Computed values

B2GP-PLYP-D3(BJ)//ωB97X-D3(BJ) run on bond scission in a free GeF2(NH2) molecule to form GeF2 and NH2 (remark: not checked against measurements) finished: D_0 = 1.36 eV
B2GP-PLYP-D3(BJ)//ωB97X-D3(BJ) run on the gas-phase dissociation POCl3 → PCl3 + O (remark: not checked against measurements) finished: D_0 = 5.20 eV
CCSD(T)//ωB97X-D3(BJ) run on dissociation of Zr(O)H2 into ZrH2 and O in the gas phase (remark: not checked against measurements; some of this molecule's thresholds have a large triples correction) finished: D_0 = 8.09 eV
ωB97M-V//ωB97X-D3(BJ) run on the gas-phase dissociation AgCl(CO) → Ag(CO) + Cl (remark: not checked against measurements) finished: D_0 = 4.27 eV
PBE0-D3(BJ)//ωB97X-D3(BJ) run on gas-phase dissociation GaMe2(SH) → GaMe(SH) + CH3 (remark: not checked against measurements) finished: D_0 = 3.09 eV
CCSD(T)//ωB97X-D3(BJ) run on the gas-phase dissociation Sc(OMe)2 → Sc(OMe) + OCH3 (remark: not checked against measurements; spin-contaminated) finished: D_0 = 4.63 eV
ωB97M-V//ωB97X-D3(BJ) run on the gas-phase dissociation Te(iPr) → Te + iPr (remark: not checked against measurements; a structure keeps a stray imaginary mode) finished: D_0 = 2.06 eV
PBE0-D3(BJ)//ωB97X-D3(BJ) run on dissociation of CFClI2 into CFClI and I in the gas phase (remark: not checked against measurements) finished: D_0 = 1.75 eV
ωB97M-V//ωB97X-D3(BJ) run on gas-phase dissociation AlH2(OSiMe3) → AlH2 + OSiMe3 (remark: not checked against measurements) finished: D_0 = 5.83 eV
PBE0-D3(BJ)//ωB97X-D3(BJ) run on dissociation of MoFCl5 into MoCl5 and F in the gas phase (remark: not checked against measurements) finished: D_0 = 2.71 eV
CCSD(T)//ωB97X-D3(BJ) run on the gas-phase dissociation BMeI2 → BI2 + CH3 (remark: not checked against measurements) finished: D_0 = 4.30 eV
ωB97M-V//ωB97X-D3(BJ) run on the gas-phase dissociation SiH3Br → SiH3 + Br (remark: not checked against measurements) finished: D_0 = 3.90 eV
ωB97M-V//ωB97X-D3(BJ) run on bond scission in a free GaBr3(CO) molecule to form GaBr3 and CO (remark: not checked against measurements) finished: D_0 = 0.24 eV
ωB97M-V//ωB97X-D3(BJ) run on dissociation of AgCl(C2H4) into Ag(C2H4) and Cl in the gas phase (remark: not checked against measurements) finished: D_0 = 4.30 eV
B2GP-PLYP-D3(BJ)//ωB97X-D3(BJ) run on the gas-phase dissociation Ir(iPr-amd) → Ir + iPr-amd, iPr-amd: N,N'-diisopropylacetamidinato (remark: not checked against measurements; includes a large, rough spin-orbit shift) finished: D_0 = 3.49 eV
r²SCAN-D4//ωB97X-D3(BJ) run on reaction C(OH)(g) → C(g) + OH(g) (remark: not checked against measurements) finished: D_0 = 5.56 eV
PBE0-D3(BJ)//ωB97X-D3(BJ) run on gas-phase dissociation TaEtCl3 → TaCl3 + C2H5 (remark: not checked against measurements; a ground state's spin is unsure) finished: D_0 = 2.72 eV
CCSD(T)//ωB97X-D3(BJ) run on the gas-phase dissociation MoF4(NH2) → MoF3(NH2) + F (remark: not checked against measurements; some of this molecule's thresholds have a large triples correction) finished: D_0 = 4.65 eV
r²SCAN-D4//ωB97X-D3(BJ) run on gas-phase dissociation GaMe2(AsH3) → GaMe(AsH3) + CH3 (remark: not checked against measurements) finished: D_0 = 1.59 eV
CCSD(T)//ωB97X-D3(BJ) run on gas-phase dissociation GaEt3 → GaEt2 + C2H5 (remark: not checked against measurements) finished: D_0 = 3.06 eV
CCSD(T)//ωB97X-D3(BJ) run on dissociation of ZrCl3I into ZrCl3 and I in the gas phase (remark: not checked against measurements) finished: D_0 = 3.36 eV
B2GP-PLYP-D3(BJ)//ωB97X-D3(BJ) run on the gas-phase dissociation CClI → CI + Cl (remark: not checked against measurements) finished: D_0 = 3.32 eV
r²SCAN-D4//ωB97X-D3(BJ) run on dissociation of SnH2F into SnHF and H in the gas phase (remark: not checked against measurements) finished: D_0 = 1.64 eV
B2GP-PLYP-D3(BJ)//ωB97X-D3(BJ) run on the gas-phase dissociation FeCl2(CO)4 → FeCl(CO)4 + Cl (remark: not checked against measurements; the double hybrid and the other functionals disagree) finished: D_0 = 1.69 eV